Computed values

HfPtSSe₃ (space group #6) by HSE06+D3(BJ) → calculated band gap 0.63 eV